Computed values

Ga6Al2NP7 (space group Pm), neutral interstitial H (H_i), supercell size: 32 atoms, reference: pure elements by DFT (r2SCAN) => defect formation energy 0.13 eV